Relaxed structures from a DFT study of Fe on In's site at the In core of the 90° Shockley partial in InP (F-43m)

They can include metastable forms and reference structures, such as a clean host or a free molecule. Learned potentials proposed many of the starting structures, and made any amorphous part.

The defect in the dipole's cell (FeIn287P288, charge -1, net moment 4 μB), relaxed in r2SCAN:
576
Lattice="20.4103 -20.5032 0.021 22.9027 20.5032 -0.0398 0 0 16.707" pbc="T T T"
P 11.42 -10.66 0.022
P 21.137 -7.258 0.003
P 28.303 -7.266 0.004
In 8.957 -6.356 0.013
In 23.546 -6.396 0.002
In 30.703 -6.436 0.025
P 30.781 -3.867 0.011
P 37.693 -3.93 0
P 8.858 -3.803 0.011
P 23.694 -3.835 -0.003
In 3.969 -2.974 0.005
In 26.099 -2.959 -0.009
In 1.119 0.429 -0.001
In 8.213 0.406 0.023
P 36.878 2.939 -0.006
P 22.068 2.991 -0.012
In 17.372 3.891 -0.012
In 24.481 3.865 -0.012
P 17.441 6.44 0.005
P 24.599 6.421 -0.005
P 31.885 6.364 0.04
In 19.829 7.278 -0.004
In 27.018 7.269 0.001
In 34.308 7.261 -0.006
P 12.65 9.779 -0.014
P 19.843 9.832 0.005
P 27.055 9.83 -0.005
In 15.042 10.619 0.032
In 22.236 10.694 -0.008
In 29.474 10.692 0.008
P 22.185 13.253 -0.014
P 29.444 13.253 -0.015
In 17.391 14.023 -0.003
In 24.59 14.108 -0.021
In 19.638 17.495 -0.031
P 3.545 -0.435 0.058
In 31.866 3.785 0.114
P 15.006 13.171 0.089
In 14.576 0.576 0.152
In 33.183 -3.089 0.289
P 33.931 -0.616 0.903
In 12.095 0.594 1.445
P 36.004 -0.627 1.744
P 12.758 -3.71 1.925
In 12.678 -6.285 2.027
In 15.288 -2.918 2.05
P 30.049 -0.498 2.009
In 25.379 0.447 1.991
In 40.851 0.451 2.038
P 11.428 3.031 2.013
In 6.764 3.892 2.031
In 13.79 3.934 2.045
In 9.071 7.275 2.029
In 23.227 17.514 2.049
P 22.844 20.061 2.042
P 17.626 -17.503 2.089
In 20.039 -16.644 2.094
P 19.914 -14.09 2.093
P 27.086 -14.062 2.067
In 15.032 -13.257 2.098
In 22.323 -13.239 2.091
P 15.038 -10.679 2.093
P 22.286 -10.681 2.089
P 29.45 -10.684 2.078
In 31.862 -9.909 2.088
In 10.218 -9.753 2.115
In 17.464 -9.808 2.092
In 24.687 -9.821 2.09
P 31.845 -7.367 2.094
P 24.72 -7.265 2.088
P 10.235 -7.169 2.101
P 17.513 -7.242 2.091
In 19.942 -6.394 2.091
In 27.12 -6.423 2.088
P 27.226 -3.863 2.079
P 5.227 -3.81 2.105
P 20.094 -3.836 2.092
In 36.513 -3.141 2.103
In 22.517 -2.963 2.079
In 29.622 -3.041 2.096
In 7.655 -2.909 2.137
P 15.905 -0.433 2.116
P 22.939 -0.422 2.054
In 4.798 0.431 2.126
In 18.279 0.424 2.104
P 4.396 2.977 2.07
P 18.505 2.984 2.083
P 25.707 2.994 2.064
In 35.545 3.726 2.081
In 28.16 3.827 2.074
In 20.894 3.852 2.083
P 35.509 6.323 2.069
P 21.005 6.411 2.087
P 28.244 6.395 2.083
P 13.841 6.472 2.084
In 30.677 7.246 2.132
In 16.246 7.256 2.093
In 23.403 7.28 2.086
P 16.246 9.806 2.117
P 23.438 9.841 2.084
P 30.708 9.826 2.096
In 18.635 10.659 2.095
In 25.848 10.702 2.082
P 18.586 13.214 2.096
P 25.815 13.263 2.072
In 20.971 14.087 2.077
In 28.232 14.133 2.076
P 20.838 16.644 2.058
In 34.225 -6.544 2.224
P 7.252 -0.37 2.243
P 33.034 2.886 2.252
P 34.166 -4.003 2.41
In 32.351 0.417 2.652
P 12.321 -0.411 3.852
In 28.825 0.428 4.042
In 37.086 0.43 3.993
In 11.657 -2.875 4.087
P 26.439 -0.436 4.133
P 39.565 -0.435 4.056
In 1.139 0.436 4.149
P 14.922 2.975 4.125
P 36.85 2.974 4.15
P 7.88 3.102 4.142
In 39.291 3.844 4.131
In 10.274 3.932 4.109
P 10.258 6.477 4.122
P 24.439 16.652 4.142
In 19.638 17.528 4.134
P 21.23 -17.516 4.181
In 23.634 -16.66 4.183
P 16.277 -14.1 4.18
P 23.509 -14.105 4.18
In 25.907 -13.254 4.174
In 18.699 -13.237 4.179
P 11.423 -10.674 4.195
P 18.675 -10.677 4.177
P 25.855 -10.7 4.176
In 28.254 -9.877 4.172
In 13.837 -9.757 4.172
In 21.091 -9.825 4.177
P 21.137 -7.266 4.175
P 28.249 -7.333 4.177
P 13.863 -7.176 4.151
In 30.662 -6.599 4.19
In 16.314 -6.354 4.183
In 23.542 -6.399 4.174
In 9.036 -6.228 4.193
P 30.642 -4.073 4.168
P 37.703 -3.903 4.205
P 16.432 -3.794 4.188
P 23.683 -3.842 4.168
P 9.071 -3.625 4.197
In 3.943 -2.986 4.184
In 18.898 -2.96 4.178
In 26.087 -2.984 4.164
P 3.542 -0.444 4.169
P 19.363 -0.43 4.236
In 14.719 0.401 4.197
In 21.789 0.437 4.179
P 29.356 2.948 4.185
P 22.086 2.99 4.168
In 17.311 3.826 4.165
In 24.501 3.857 4.157
P 17.408 6.389 4.183
P 24.617 6.421 4.167
P 31.88 6.355 4.244
In 19.801 7.246 4.175
In 34.311 7.244 4.165
In 12.657 7.281 4.172
In 27.034 7.284 4.168
P 12.642 9.824 4.177
P 19.828 9.805 4.179
P 27.082 9.853 4.166
In 15.051 10.609 4.213
In 22.222 10.677 4.172
In 29.504 10.739 4.176
P 22.175 13.236 4.165
P 29.512 13.319 4.159
In 17.393 14.042 4.19
In 24.578 14.096 4.158
In 31.848 3.776 4.334
P 15.027 13.151 4.266
In 8.375 0.584 4.381
In 32.927 -3.126 4.49
P 32.253 -0.636 5.128
In 10.858 0.583 5.667
P 30.174 -0.632 5.951
P 36.122 -0.501 6.138
In 40.821 0.436 6.147
In 29.582 -3.127 6.24
P 11.433 3.037 6.177
In 13.827 3.847 6.237
In 28.126 3.857 6.247
P 13.836 6.408 6.243
In 9.073 7.268 6.226
P 25.804 13.245 6.244
In 20.972 14.094 6.25
In 28.22 14.109 6.241
P 20.834 16.655 6.226
In 23.223 17.525 6.227
P 22.851 20.076 6.192
P 17.601 -17.514 6.262
In 20.022 -16.657 6.267
P 19.903 -14.099 6.27
P 27.085 -14.069 6.276
In 15.074 -13.214 6.269
In 22.314 -13.249 6.269
P 22.277 -10.69 6.268
P 29.451 -10.685 6.264
P 15.054 -10.649 6.257
In 31.857 -9.888 6.295
In 10.22 -9.758 6.282
In 17.48 -9.801 6.266
In 24.678 -9.83 6.261
P 24.706 -7.275 6.264
P 31.845 -7.344 6.303
P 10.235 -7.174 6.279
P 17.527 -7.243 6.262
In 27.108 -6.451 6.267
In 19.952 -6.395 6.264
In 12.677 -6.288 6.266
P 27.19 -3.896 6.263
P 5.204 -3.842 6.262
P 20.102 -3.841 6.26
P 12.746 -3.708 6.27
In 22.523 -2.971 6.261
In 36.506 -3.05 6.277
In 7.62 -2.918 6.263
In 15.255 -2.902 6.304
P 6.995 -0.432 6.31
P 22.942 -0.432 6.274
In 4.628 0.424 6.295
In 18.117 0.43 6.312
In 25.348 0.461 6.252
P 4.386 2.983 6.258
P 18.481 2.978 6.26
P 25.688 3.005 6.257
In 20.884 3.837 6.253
In 35.638 3.849 6.28
In 6.765 3.882 6.261
P 20.999 6.4 6.261
P 28.233 6.417 6.264
P 35.558 6.409 6.255
In 16.23 7.238 6.275
In 23.4 7.266 6.254
In 30.664 7.271 6.308
P 16.241 9.791 6.299
P 23.434 9.828 6.257
P 30.703 9.844 6.271
In 18.633 10.645 6.268
In 25.845 10.685 6.254
P 18.593 13.199 6.268
In 34.236 -6.534 6.37
P 15.66 -0.368 6.424
P 33.218 2.942 6.433
P 34.19 -3.988 6.487
In 33.842 0.465 6.823
P 10.588 -0.427 8.046
In 29.123 0.436 8.194
In 37.36 0.406 8.171
In 25.9 -13.206 8.35
In 28.279 -9.824 8.348
P 13.895 -7.221 8.332
In 26.098 -2.959 8.345
In 11.28 -2.895 8.268
P 39.746 -0.452 8.28
P 26.639 -0.431 8.264
In 21.739 0.441 8.343
P 36.878 2.939 8.347
P 7.94 2.976 8.325
P 22.066 2.989 8.348
P 29.391 2.978 8.314
P 14.997 3.1 8.349
In 10.307 3.879 8.289
In 24.48 3.864 8.344
In 39.293 3.858 8.325
P 10.258 6.431 8.306
P 24.598 6.42 8.35
In 12.664 7.227 8.34
In 34.308 7.26 8.348
P 12.65 9.776 8.345
P 27.054 9.829 8.349
In 22.236 10.693 8.346
P 22.184 13.252 8.34
P 29.443 13.251 8.339
In 24.589 14.107 8.333
P 24.455 16.664 8.315
In 19.638 17.494 8.323
P 21.22 -17.518 8.357
In 23.621 -16.658 8.363
P 16.281 -14.087 8.362
P 23.512 -14.098 8.358
In 18.703 -13.231 8.361
P 11.419 -10.661 8.377
P 18.675 -10.671 8.359
P 25.873 -10.655 8.351
In 13.846 -9.787 8.354
In 21.091 -9.818 8.357
P 21.136 -7.258 8.358
P 28.303 -7.267 8.356
In 8.955 -6.358 8.371
In 16.332 -6.37 8.358
In 23.545 -6.396 8.355
In 30.703 -6.436 8.379
P 30.781 -3.867 8.364
P 37.692 -3.931 8.354
P 8.856 -3.806 8.367
P 16.475 -3.818 8.363
P 23.693 -3.835 8.352
In 3.966 -2.975 8.359
In 18.919 -2.975 8.355
P 3.535 -0.438 8.419
P 19.333 -0.441 8.37
In 1.112 0.429 8.355
In 8.195 0.397 8.385
In 17.371 3.89 8.361
P 17.441 6.439 8.362
P 31.884 6.364 8.393
In 19.828 7.278 8.353
In 27.017 7.267 8.355
P 19.842 9.832 8.359
In 15.041 10.618 8.389
In 29.473 10.69 8.362
P 15.006 13.17 8.443
In 17.391 14.022 8.352
In 31.865 3.785 8.467
In 33.183 -3.089 8.643
In 14.559 0.58 8.581
P 33.932 -0.616 9.256
In 12.079 0.57 9.873
P 36.004 -0.628 10.097
P 12.759 -3.705 10.284
In 25.378 0.446 10.347
P 17.625 -17.504 10.443
In 20.038 -16.645 10.448
P 19.913 -14.091 10.447
P 27.087 -14.066 10.422
In 22.322 -13.239 10.445
P 15.037 -10.68 10.448
P 22.286 -10.682 10.442
P 29.449 -10.684 10.432
In 31.861 -9.908 10.444
In 17.464 -9.811 10.449
In 24.686 -9.821 10.443
P 31.845 -7.367 10.448
P 24.72 -7.265 10.441
In 19.942 -6.394 10.448
In 27.12 -6.423 10.44
In 12.677 -6.274 10.387
P 27.227 -3.863 10.431
In 22.516 -2.964 10.436
In 29.622 -3.04 10.449
In 15.277 -2.848 10.428
P 30.05 -0.498 10.361
P 22.939 -0.424 10.417
In 40.849 0.451 10.393
P 4.397 2.978 10.425
P 11.436 3.028 10.377
P 18.497 2.975 10.447
P 25.707 2.993 10.419
In 35.545 3.726 10.434
In 20.881 3.846 10.442
In 28.159 3.826 10.428
In 6.768 3.887 10.39
P 35.509 6.323 10.423
P 13.846 6.445 10.445
P 21.003 6.407 10.442
P 28.244 6.394 10.437
In 9.071 7.274 10.386
In 23.399 7.278 10.441
P 23.436 9.839 10.437
In 18.634 10.657 10.45
In 25.846 10.7 10.436
P 18.585 13.212 10.449
P 25.813 13.261 10.426
In 20.97 14.085 10.431
In 28.23 14.131 10.431
P 20.837 16.643 10.412
In 23.226 17.513 10.403
P 22.842 20.06 10.4
In 15.032 -13.258 10.452
In 10.218 -9.752 10.47
P 10.236 -7.169 10.456
P 17.516 -7.247 10.456
P 5.223 -3.813 10.458
P 20.095 -3.837 10.454
In 36.514 -3.142 10.457
In 7.65 -2.912 10.495
In 4.793 0.431 10.484
In 18.191 0.415 10.482
In 13.817 3.895 10.458
In 30.676 7.245 10.486
In 16.243 7.251 10.454
P 16.245 9.802 10.471
P 30.708 9.826 10.45
In 34.225 -6.544 10.577
P 7.244 -0.374 10.605
P 15.8 -0.361 10.622
P 33.034 2.886 10.605
P 34.166 -4.003 10.763
In 32.352 0.418 11.005
P 12.509 -0.417 12.239
In 37.085 0.43 12.347
In 11.654 -2.818 12.433
P 39.564 -0.435 12.41
In 28.828 0.429 12.394
P 21.231 -17.516 12.534
In 23.635 -16.66 12.537
P 16.277 -14.1 12.534
P 23.509 -14.106 12.533
In 25.907 -13.254 12.527
In 18.699 -13.24 12.533
P 11.423 -10.673 12.549
P 18.677 -10.681 12.532
P 25.855 -10.701 12.529
In 28.253 -9.876 12.525
In 13.836 -9.753 12.526
In 21.091 -9.826 12.531
P 21.139 -7.268 12.53
P 28.249 -7.332 12.53
P 13.863 -7.174 12.505
In 30.661 -6.597 12.543
In 23.543 -6.4 12.527
In 16.311 -6.339 12.538
In 9.036 -6.222 12.546
P 30.642 -4.072 12.521
P 16.425 -3.784 12.543
P 23.685 -3.844 12.522
P 9.072 -3.622 12.548
In 3.942 -2.987 12.537
In 26.088 -2.984 12.517
In 18.886 -2.949 12.534
P 3.543 -0.444 12.528
P 26.443 -0.437 12.485
In 1.14 0.436 12.505
In 21.766 0.434 12.533
P 14.931 2.814 12.479
P 29.356 2.949 12.539
P 22.083 2.986 12.521
P 36.85 2.973 12.504
P 7.89 3.094 12.498
In 17.259 3.803 12.52
In 39.29 3.844 12.484
In 10.281 3.934 12.466
In 24.496 3.855 12.51
P 17.404 6.373 12.536
P 24.616 6.42 12.52
P 10.262 6.48 12.477
In 19.793 7.238 12.529
In 34.311 7.245 12.518
In 12.664 7.276 12.527
In 27.033 7.283 12.521
P 12.643 9.82 12.53
P 19.827 9.8 12.532
P 27.081 9.852 12.519
In 22.22 10.675 12.526
In 29.503 10.739 12.529
P 22.175 13.234 12.518
P 29.513 13.319 12.512
In 17.393 14.042 12.543
In 24.577 14.095 12.512
P 24.438 16.651 12.496
In 19.638 17.527 12.488
P 37.703 -3.904 12.559
P 19.341 -0.422 12.592
Fe 14.702 0.422 12.565
P 31.881 6.356 12.598
In 15.051 10.608 12.567
P 15.026 13.151 12.62
In 8.42 0.576 12.72
In 31.848 3.776 12.687
In 32.927 -3.126 12.843
P 32.254 -0.636 13.481
In 10.94 0.567 13.966
P 30.175 -0.631 14.304
P 36.122 -0.501 14.492
In 40.821 0.436 14.501
P 11.444 3.032 14.527
In 13.852 3.814 14.533
P 22.851 20.076 14.547
P 17.602 -17.515 14.616
In 20.022 -16.658 14.62
P 19.903 -14.1 14.624
P 27.086 -14.069 14.628
In 15.074 -13.214 14.622
In 22.314 -13.249 14.623
P 22.278 -10.69 14.622
P 29.451 -10.683 14.617
P 15.054 -10.649 14.61
In 31.857 -9.885 14.644
In 10.22 -9.755 14.635
In 17.48 -9.801 14.618
In 24.678 -9.83 14.614
P 24.707 -7.275 14.618
P 10.236 -7.171 14.63
P 17.529 -7.245 14.609
In 27.108 -6.451 14.62
In 19.952 -6.393 14.616
In 12.677 -6.276 14.615
P 27.19 -3.896 14.617
P 5.206 -3.839 14.616
P 20.102 -3.841 14.608
P 12.744 -3.703 14.61
In 29.583 -3.126 14.594
In 22.522 -2.972 14.612
In 36.506 -3.05 14.631
In 7.622 -2.916 14.611
In 15.234 -2.822 14.625
P 22.947 -0.434 14.616
P 15.56 -0.284 14.641
In 4.649 0.426 14.643
In 18.037 0.424 14.648
In 25.35 0.461 14.602
P 4.389 2.983 14.61
P 18.477 2.97 14.604
P 25.689 3.005 14.609
In 20.873 3.834 14.602
In 35.638 3.849 14.634
In 6.768 3.881 14.608
In 28.126 3.857 14.6
P 13.842 6.388 14.59
P 20.999 6.398 14.614
P 28.234 6.417 14.618
P 35.558 6.409 14.608
In 16.228 7.235 14.622
In 9.072 7.271 14.576
In 23.399 7.266 14.606
P 23.434 9.828 14.611
P 30.704 9.845 14.624
In 18.633 10.643 14.62
In 25.845 10.685 14.607
P 18.593 13.198 14.621
P 25.805 13.246 14.597
In 20.972 14.094 14.603
In 28.221 14.111 14.593
P 20.834 16.655 14.58
In 23.224 17.525 14.581
P 31.845 -7.342 14.655
In 34.236 -6.533 14.723
P 7.021 -0.425 14.653
In 30.664 7.272 14.661
P 16.242 9.789 14.652
P 34.19 -3.988 14.84
P 33.219 2.942 14.786
In 33.842 0.466 15.176
P 10.599 -0.426 16.362
In 29.124 0.436 16.548
In 37.359 0.407 16.525
In 11.282 -2.894 16.599
P 39.745 -0.452 16.634
P 26.64 -0.431 16.615
In 10.307 3.884 16.624
P 21.221 -17.519 16.71
In 23.622 -16.658 16.714
P 16.281 -14.087 16.715
P 23.513 -14.098 16.711
In 18.703 -13.231 16.715
In 25.899 -13.205 16.7
P 18.675 -10.671 16.712
P 25.874 -10.654 16.705
In 13.847 -9.786 16.705
In 21.091 -9.818 16.71
In 28.279 -9.823 16.702
P 13.897 -7.22 16.679
In 16.332 -6.362 16.694
P 16.472 -3.808 16.67
In 18.919 -2.968 16.7
P 19.342 -0.437 16.68
In 21.746 0.442 16.678
P 7.941 2.981 16.676
P 29.391 2.978 16.667
P 14.997 3.105 16.688
In 39.294 3.858 16.678
P 10.259 6.435 16.656
In 12.665 7.231 16.673
P 24.458 16.665 16.669
